Simulation summary

formula	system	method	remark	spin density integrated over the atom's Voronoi cell [electrons]
c-elemental silicon	substitutional Te atom, charge +1, spin 1/2, about Td symmetry, nucleus: Te with 4 Si at 2.64 to 2.65 Å, part of the defect, 2.64 Å from the atom with the most spin	r2SCAN on HSE06 geometries	probably depends on the cell's size; sensitive to the k-mesh	0.009